When O interstitial in amorphous In-Ga-O (In:Ga = 1:1) (at a site where it rests at charge 0 as a peroxide ion, with O bonded to Ga at 1.92 Å, Ga at 2.08 Å, In at 2.56 Å, and O bonded to Ga at 2.07 Å, In at 2.12 Å) is calculated with r²SCAN (remark: a learned potential made the glass; not checked against measurements, and a related check on crystals missed; the RPA puts such levels lower in energy; one site in one model), the (0/2-) defect level below the bottom of the conduction band is 0.58 eV.
We ran DD-PBE0 on N on O's site in amorphous In-Ga-Zn oxide (In:Ga:Zn = 2:2:1) (at an O site originally bonded to Ga at 1.86 Å, Ga at 1.92 Å, In at 2.17 Å) (remark: a learned potential made the glass; not checked against measurements, and a related check on crystals missed; one site in one model) and found that its (+/-) defect level below the bottom of the conduction band is 1.53 eV and its (+/-) defect level above the top of the valence band is 1.91 eV.